Calculated properties

Formula  Space group  Method  Remark  Result
manganese orthogermanate  No. 55  r2SCAN+U+rVV10  -  largest atomic moment 4.17 μB; magnetisation 0.00 T; lead of parallel spins over the best other order -79 meV per magnetic atom
Bi2CoCrO6  R3  r2SCAN meta-GGA  -  largest atomic moment 2.37 μB; magnetisation 0.30 T; lead of parallel spins over the best other order 28 meV per magnetic atom
intermetallic Zr2FeCo3  No. 166  r2SCAN meta-GGA  -  largest atomic moment 2.63 μB; magnetisation 0.71 T; size of the spin polarisation at Fermi level 7 %; lead of parallel spins over the best other order 21 meV per magnetic atom
Mn2Co2O3S  No. 5  r2SCAN meta-GGA  -  largest atomic moment 3.79 μB; magnetisation 0.43 T; lead of parallel spins over the best other order -257 meV per magnetic atom
NbMoCl7  C2/m  r2SCAN+U+rVV10  -  largest atomic moment 2.15 μB; magnetisation 0.00 T; lead of parallel spins over the best other order -4 meV per magnetic atom
Ni2AlO4 (nickel aluminum oxide)  No. 227  r2SCAN meta-GGA  the magnetic order is undecided  largest atomic moment 1.34 μB; magnetisation 0.53 T; size of the spin polarisation at Fermi level 100 %; lead of parallel spins over the best other order 1 meV per magnetic atom
LaUTe4 (lanthanum uranium telluride)  No. 99  r2SCAN meta-GGA  the magnetic order is undecided  largest atomic moment 2.79 μB; magnetisation 0.18 T; size of the spin polarisation at Fermi level 38 %; lead of parallel spins over the best other order 0.0 meV per magnetic atom
CsCo2S4 (cesium cobalt sulfide)  No. 87  r2SCAN meta-GGA  -  largest atomic moment 2.00 μB; magnetisation 0.00 T; size of the spin polarisation at Fermi level 0.0 %; lead of parallel spins over the best other order -79.5 meV per magnetic atom
Y2MnO4 (yttrium manganese oxide)  No. 55  r2SCAN meta-GGA  -  largest atomic moment 4.11 μB; magnetisation 0.00 T; lead of parallel spins over the best other order -6 meV per magnetic atom
Cs2NbF6 (cesium niobium fluoride)  No. 12  r2SCAN meta-GGA  the magnetic order is undecided  largest atomic moment 0.47 μB; magnetisation 0.07 T; lead of parallel spins over the best other order 0.0 meV per magnetic atom
CrVO3 (chromium vanadium oxide)  No. 1  r2SCAN+rVV10  -  largest atomic moment 2.34 μB; magnetisation 0.00 T; lead of parallel spins over the best other order -53 meV per magnetic atom
FeVF8 (iron vanadium fluoride)  No. 4  PBE+U  -  largest atomic moment 4.00 μB; magnetisation 0.00 T; lead of parallel spins over the best other order -111 meV per magnetic atom
Gd2CSe  No. 166  DFT (PBE)  -  largest atomic moment 6.88 μB; magnetisation 0.00 T; size of the spin polarisation at Fermi level 0.0 %; lead of parallel spins over the best other order -3 meV per magnetic atom
MoO5P  No. 85  r2SCAN meta-GGA  -  largest atomic moment 0.40 μB; magnetisation 0.00 T; lead of parallel spins over the best other order -1 meV per magnetic atom
RbTlNi4S4  P4/mmm  r2SCAN+rVV10  the magnetic order is undecided  largest atomic moment 1.01 μB; magnetisation 0.32 T; size of the spin polarisation at Fermi level 23 %; lead of parallel spins over the best other order 3 meV per magnetic atom
Cu3ScS3 (copper scandium sulfide)  No. 194  HSE06 hybrid DFT  -  largest atomic moment 0.07 μB; magnetisation 0.02 T